Simulation summary

a Si dangling bond (backed by two C and one N) with added OH near the interface of nitrided SiO2 on 4H-SiC(11-20), 0.7 Å into the 4H-SiC from interface 1 by hybrid DFT (HSE06) (remark: one site in one model; the site was built around H, so may be tight; a lower structure may be missing; its depth differs with its charge; not checked against measurements) -> E_b (positive if bound) relative to an isolated OH radical at fixed charge 0 5.50 eV, binding energy (positive if bound) relative to a free OH radical (Fermi level at the VBM of 4H-SiC) 4.11 eV, binding energy (positive if bound) relative to a free OH radical (Fermi level at mid-gap of 4H-SiC) 5.50 eV, binding energy (positive if bound) relative to a free OH radical (Fermi level at the CBM of 4H-SiC) 5.12 eV